First-principles data

Compound & Space group & Theory & Elastic tensor component C44 [GPa] & Elastic tensor component C55 [GPa] & Elastic tensor component C66 [GPa] & Elastic tensor component C15 [GPa] & Elastic tensor component C25 [GPa] & Elastic tensor component C35 [GPa] \\
\hline
Pd2Mg3Si & C2/m & r2SCAN & 45.0 & 10.5 & 31.0 & 15.3 & -2.5 & 7.2 \\